Computed values

Q: What does rev-vdW-DF2 give for an ordered monolayer of the phosphonic acid C11H26NO3P (R-PO(OH)2 → RPO3H* + ½ H2, R = 11-aminoundecyl) on pristine Ir(111) (5.24 molecules per square nanometre, with 1 in the computational cell) (remark: not checked against measurements)?
A: The substrate work function before coating is 5.79 eV.

Q: What does PBE0-D3(BJ)//ωB97X-D3(BJ) give for gaseous ScCl2(NHtBu) (name: (tert-butylamido)dichloroscandium) (remark: not checked against measurements)?
A: The vertical ionisation energy (VIE) is 8.97 eV, the first adiabatic ionization energy (cation relaxes to a rearranged structure) is 8.13 eV, the VEA is 0.93 eV, the AEA is 1.13 eV and the vertical detachment energy (VDE) of the anion is 1.36 eV.

Task: estimate the DD-PBE0 on HSE06 geometries result for a Hg_Ga center in wurtzite gallium mononitride (charge +1, spin 1, about Cs symmetry, nucleus: Ga with 4 N at 1.93 to 1.96 Å, 3.92 Å from the atom with the most spin, mean of 2 alike).
Answer: ⁶⁹Ga nuclear quadrupole coupling eQV_zz/h -9.21 MHz and atomic spin population (Voronoi partitioning) 0.001 electrons

Q: What does rev-vdW-DF2 give for the band of the bend of OH bonded to Hf (the lower in wavenumber of 2 such; one mode per cell) at the reacting site after the step O-Hf(NEtMe)(OH)2* + H2O → O-Hf(OH)3* + HNEtMe (earlier: Hf(NEtMe)4 binds at O-H and loses NEtMe as HNEtMe, then H2O replaces the grafted group's NEtMe with OH, releasing HNEtMe (twice)) on hydroxylated (101) face of α-cristobalite SiO2 with 4.9 OH nm⁻² present as single silanols (slab model with a cell area of 1.6 nm²) (remark: such values missed their lab check in r2SCAN+rVV10; the product may have lower forms; less sure, as it couples to atoms that were held)?
A: The harmonic normal-mode frequency is 626 1/cm.

Task: estimate the transition-state theory on r2SCAN+rVV10 result for the ligand transfer F* + TiCl4 → Cl* + TiFCl3, which hands Cl to a top Cd atom (originally bonded to 7 F) on CdF2(111) (in-plane supercell area: 1.50 nm2) (remark: this method missed its lab check on barriers; a higher saddle may lie on the way; the products lie above the transition state).
Answer: log10 of the surface reaction rate constant in s⁻¹ at 150 °C, from the adsorbed state 6.5, log10 of the surface reaction rate constant in s⁻¹ at 250 °C, from the adsorbed state 7.8 and log10 of the surface reaction rate constant in s⁻¹ at 350 °C, from the adsorbed state 8.7

Q: What does PBE0-D3(BJ)/SMD//B3LYP-D4 give for the cleavage of the Si–O bond by H3PO4 in water for the Si(OH)F2-OSiH3 cluster model of SiO2 (without additional explicit water molecules, etchant 1 mol L⁻¹, associative route) (remark: this method missed its lab check)?
A: The free energy of the product complex with respect to the isolated reactants at 25 °C is 31.7 kJ mol⁻¹.

Task: estimate the r²SCAN result for Cu at the Ir(111)/N-terminated wurtzite AlN(000-1) coincidence interface (most favourable interstitial site, a single solute atom per 0.77 nm², 4:3 in-plane cell ratio, misoriented by 30°, AlN strained 1%/1%) (remark: not checked against measurements; an idealized interface, with no sites tried inside the AlN).
Answer: segregation energy ΔE_seg from a bulk Ir substitutional site (negative if bound) -0.55 eV

Task: estimate the HSE06 on r2SCAN geometries result for S substituting for P at the Ga core of a 30° Shockley partial in gallium monophosphide (F-43m) (Burgers vector 1/6⟨112⟩, line along ⟨110⟩, glide plane (111), core structure: glide set, with its core atoms paired along the line, one defect per 15.4 Å of line) (remark: not checked against measurements).
Answer: lowest-formation-energy charge state in the dislocation core, EF at midgap 1 e and lowest-formation-energy charge state in the bulk crystal, EF at midgap 1 e

Task: estimate the RPBE//r2SCAN+rVV10 result for the reaction TiH2* + 2 F* → Ti vacancy + TiH2F2(g) at a top Ti atom (originally bonded to 4 O and 2 F) on fluorinated anatase TiO2 (101) slab with 10.3 F atoms per square nanometre (in-plane supercell area: 1.16 nm2) (remark: not checked against measurements; a state may be metastable).
Answer: desorption energy of the volatile etch product 2.17 eV

Task: estimate the RPBE-D3//r2SCAN+rVV10 result for ClF3 adsorbed on fluorinated rutile SnO2(110) with 4.7 terminal and 4.7 bridging F per nm² (undissociated, 0.78 molecules/nm²) (remark: not checked against measurements; depends on the slab's thickness).
Answer: adsorption energy (negative if bound) 0.01 eV

Task: estimate the r2SCAN+rVV10 result for zinc blende Al0.67Sc0.33N with Si on 8.33% of the cation sites and C on 8.33% of the anion sites (stress-free, one quasi-random Al28Sc16Si4C4N44 cell).
Answer: N effective coordination number 3.8, mean bond length of nitrogen atoms 1.943 Å, C effective coordination number 3.6 and mean bond length of carbon atoms 1.929 Å

Task: estimate the PBEsol on r2SCAN+rVV10 geometries result for substitutional lanthanum at the Hf site in the 180° polarization domain wall lying on (010) in Pca2_1 HfO2 (tetragonal pattern kept, polar layers in register, -2% biaxial strain across the polar axis, charge -1, defect at (0, 0, 0) of the non-polar parent cell, one defect per 52 Å² of wall, wall moving with O staying in its cation tetrahedron) (remark: not checked against measurements; the wall slides freely from some places; uncorrected for its images' field, which can attract the wall).
Answer: energy barrier for the domain wall to step through the defect in the easier direction 0.005 eV, energy barrier for the domain wall to step through the defect in the harder direction 0.700 eV, maximum cumulative energy rise as the domain wall passes the defect, easier direction 0.507 eV and maximum cumulative energy rise as the domain wall passes the defect, harder direction 0.867 eV

Q: What does PBEsol ΔSCF on HSE06 geometries give for an O atom (bonded to 1 Si at 1.63 Å and 2 In at 2.10 to 2.47 Å; 2.9 Å from the defect's centre; 1.5 Å into the amorphous InGaZnO4 from the interface) at an O vacancy with added N (charge 0; spin moment 1 μB; 1.3 Å into the amorphous InGaZnO4 from the interface) in a stack of amorphous InGaZnO4 capped with amorphous SiO2 (remark: atoms' shifts narrowly missed their lab check; one small model of the interface; the mean of any spin-split line)?
A: The ΔEB(O 1s) relative to the same atom in the defect-free system is -0.28 eV.

Task: estimate the r2SCAN on HSE06 geometries result for the Ti_Hf–Zr_Hf pair in hafnium(IV) oxide (Pca2_1) (charge -2, spin 1, about C1 symmetry, nucleus: Hf with 7 O at 2.06 to 2.22 Å, 3.45 Å from the atom with the most spin) (remark: hardly checked against measurements for such a metal; the electron may be partly the host's own; the isotropic part lacks core polarization).
Answer: isotropic hyperfine coupling constant of ¹⁷⁷Hf 3.47 MHz and dipolar ¹⁷⁷Hf hyperfine coupling constant T (A∥ = a_iso + 2T) -0.17 MHz

Q: What does PBEsol give for Si diffusion along the coherent interface of W(001) with TiN(001) (near-coincidence 1:1 cell, rotated through 0°, TiN layer under 5.9% and 5.9% in-plane strain) (remark: the same calculation in r2SCAN missed its lab check; an idealized interface)?
A: The energy of substitutional Si relative to the lowest-energy Si configuration there is 0.00 eV and the ΔE(Si_W–V_W) vs. the lowest-energy Si configuration there is 3.18 eV.

Q: What does r²SCAN give for B1-phase AlN with Li occupying 4.17% and Hf occupying 8.33% of cation sites (fully relaxed, single Al42Hf4Li2N48 SQS) (remark: the same calculation in r2SCAN+rVV10 missed its lab check)?
A: The energy relative to the wurtzite phase is 275.7 meV per formula unit.

Q: What does PBEsol give for the band of the bend of SiH bonded to three Si (2 modes per cell) beside the reacting site before the step SbH3(g) → SbH2* + H* (at two bonded surface atoms (bare Si and bare Si)) on Si(110) covered with hydrogen except at the reacting site (slab model with a cell area of 1.3 nm²)?
A: The intensity-weighted band center in the harmonic approximation is 586 1/cm.

Task: estimate the result of a mean-field microkinetic model on optB88-vdW//rev-vdW-DF2 (worse than guessing on published processes) for thermal ALD of Mo on Mo(111) using Mo(CO)6 and N2H4 (doses: 10 Pa for 2 s then 100 Pa for 10 s, with 5 s purges) (remark: this model missed its lab check; the model has no sink for the precursor's carbon, so any that stays limits growth; saturation is unsure, as dense layers rebuild the surface; unlimited, CVD-like growth from an endless supply of gas, with solid C favoured; the precursor alone deposits more if its residues can form a compound; not yet steady).
Answer: net GPC (Mo, 200 °C) 16 atoms/nm²

Task: estimate the HSE06 result for a Tc_Al center in 2H-aluminium nitride (charge +1, spin 1/2, about Cs symmetry, nucleus: Al with 4 N at 1.86 to 1.92 Å, 3.14 Å from the atom with the most spin, mean of 2 alike) (remark: the isotropic part lacks core polarization).
Answer: ²⁷Al isotropic hyperfine coupling constant 6.46 MHz and ²⁷Al dipolar hyperfine coupling b (A∥ = a_iso + 2b) 1.15 MHz

Task: estimate the rev-vdW-DF2 result for the band of the Si-N stretch of NH2 bonded to Si (mixed with the motion of the slab's own bonds; one mode per cell) at the reacting site after the step N-H* + SiMe3(NMe2) → N-SiMe3* + HNMe2 on β-Si3N4(10-10) functionalized with NH2 at 4.5/nm² and NH at 4.5/nm² (slab model with a cell area of 1.3 nm²) (remark: not checked against measurements; the product may have lower forms).
Answer: infrared band strength per cell for out-of-plane polarisation 9.4 km/mol

Task: estimate the RPBE result for Rh/Ni(100), single adatom at a close-packed step (remark: the same calculation in r2SCAN+rVV10 missed its lab check on metal adatoms).
Answer: step-foot adsorption energy, E_ads = E(slab+atom) − E(slab) − E(atom) -4.617 eV

Task: estimate the r2SCAN+rVV10 result for the reaction In-O + NH3 → In-NH2 + H-O of one molecule with one In-O bond in amorphous-phase In2O3 (at one representative 2.24 Å In–O bond, attacked In coordinated by 6 O, leaving O by 4 In at 99°, 100° and 103° to that bond) (remark: not checked against measurements; a learned potential made the glass; other bonds change too; the search is unsure in glasses with a metal; includes a lasting rearrangement of the glass).
Answer: pre-reaction complex (PRC) formation energy from the free gas molecule and the empty glass host 1.90 eV

Q: What does HSE06 give for the Mg_Al–Si_Al pair in θ-aluminum(III) oxide (charge +1, spin 1/2, on the Al site with 4 O at a mean 1.77 Å and the Al site with 6 O at a mean 1.93 Å, about C1 symmetry, nucleus: Al with 6 O at 1.87 to 1.96 Å, 1.96 Å from the atom with the most spin) (remark: HSE06, which gave the structure, may spread the hole too far)?
A: The e²qQ/h of ²⁷Al is 4.59 MHz, the EFG asymmetry parameter η is 0.38, the atomic spin population (Voronoi partitioning) is -0.006 electrons, the s-projected spin magnetization within the atom's PAW sphere is -0.002 electrons, the p-projected spin magnetization within the atom's PAW sphere is -0.004 electrons and the Nd↑ − Nd↓ in the atom's PAW sphere is -0.002 electrons.

Task: estimate the DD-PBE0 on HSE06 geometries result for the N_As–S_As pair in zinc blende gallium monoarsenide (charge 0, spin 1/2, about Cs symmetry, nucleus: Ga with 1 S at 2.42 Å and 3 As at 2.44 to 2.45 Å, 4.46 Å from the atom with the most spin) (remark: this charge is never the stable one; probably depends on the cell's size).
Answer: atomic spin population (Voronoi partitioning) 0.027 electrons

Task: estimate the r2SCAN+rVV10 result for a 4-atom Re cluster on monolayer WS2 (lowest flat-lying form).
Answer: closest Re···Re contact within the cluster 2.30 Å, shortest distance to a surface S atom 2.30 Å, net Bader charge of the cluster 0.93 e, ms of the cluster (Hirshfeld, net) 1.8 Bohr magnetons and adhesion energy from a single-point free-cluster reference at the supported geometry (positive if bound) 3.49 eV

Q: What does r2SCAN+rVV10 give for the reaction W-O + H2O → W-OH + H-O of one molecule with one W-O bond in amorphous WO3 (at one 1.84 Å bond picked for a low product, with the attacked W bonded to 4 O, and the leaving O to 2 W at an angle of 122° to the bond) (remark: a learned potential made the glass; other bonds change too; its cells are open ones, with large voids)?
A: The ZPE correction to the energy of the unreacted molecule next to the bond (relative to the free gas and bare glass) is 0.11 eV and the zero-point energy correction to the transition-state energy relative to the free gas and the empty glass is -0.02 eV.

Task: estimate the B2GP-PLYP-D3(BJ)//ωB97X-D3(BJ) result for the gas-phase dissociation PtCpMe3 → PtMe3 + Cp (remark: not checked against measurements).
Answer: D_0 3.48 eV

Q: What does LAK on r2SCAN geometries give for a Ga atom (bonded to 4 O; 3.72 Å from the defect) at interstitial H (charge -1; as a hydroxyl; nearest metals Ga at 2.4 Å, Ga at 2.4 Å, Ga at 2.9 Å, Ga at 3.3 Å and Ga at 3.4 Å) in Ga2O3 with an amorphous structure (remark: such values missed their lab check; a learned potential made the glass; metals trap two of the electrons; includes a lasting rearrangement of the glass)?
A: The ⁷¹Ga C_Q is 26.6 MHz.

Q: What does HISS give for Si on Hf's site near the interface of HfO2 on Si(001) (6.2 Å into the amorphous HfO2 from interface 2, the lower (001) face of Si against HfO2, at a site bonded to 6 O, Fermi level at the VBM of Si, against Si and hcp Hf) (remark: one site in one model; includes a wider rearrangement of the stack; not converged with the cell's size; a hybrid's energy for a metal is a doubtful reference; not checked against measurements)?
A: The E_form(q = 0) is 2.62 eV.

Task: estimate the r²SCAN result for ruthenia (P4_2/mnm) (tetragonal rutile crystal structure).
Answer: Bader charge of Ru on the site beside 6 O 1.84 e and Bader charge of O on the site beside 3 Ru -0.92 e

Task: estimate the DD-r2SCAN result for the La_Ca–F_i pair in alpha-calcium difluoride (lowest formation energy configuration for each q) (remark: the supercell may bias an open shell's anisotropy; not checked against measurements).
Answer: lower bound over defect orientations of the formation energy change per unit tensile biaxial strain in the (001) plane, charge +1, Fermi level at VBM -143 meV/%, upper bound over defect orientations of the formation energy change per unit tensile biaxial strain in the (001) plane, charge +1, Fermi level at VBM -134 meV/%, dE_f/dε for uniaxial stress ∥ [110] (ε > 0 in tension, q = +1, EF = E_VBM, min. over orientations) -59 meV/% and formation energy change per unit tensile strain under [110] uniaxial stress, highest value over orientations, q = +1, EF at the valence band maximum -20 meV/%

Q: What does PW6B95-D3(BJ)//ωB97X-D3(BJ) give for the gas-phase reaction between ReCl5 and SiCl2 yielding the insertion product Re(SiCl3)Cl4 (remark: the same calculation in ωB97M-V missed its lab check on transition metals' reaction enthalpies; strong spin-orbit coupling is left out; an atom bridges the metal and another atom in the product)?
A: The ΔH_rxn at 298 K is -187.4 kJ mol⁻¹.